First-principles data

Compound; Space group; System; Functional; Remark; Result
gadolinium tin oxide (Gd2Sn2O7); Fd-3m; Ge(Sn) defect, 1 of 8 replaced; EV93; -; "net spin moment of the cell 56 μB; largest spin moment on one atom 6.754 μB"
sodium manganese tin selenide (Na2MnSnSe4); P-4; neutral Cu(i) defect, 32 atoms per supercell; HSE; doubtful; net spin moment of the cell 1 μB
CrSbSe; P213; neutral Se(Cr) defect, 24 atoms per supercell; r²SCAN; -; "net spin moment of the cell 22 μB; largest spin moment on one atom 3.311 μB"
scheelite-type ZrGeO4; -; P(Ge) defect, 1 of 10 replaced; r²SCAN; -; "net spin moment of the cell 1 μB; largest spin moment on one atom 0.203 μB"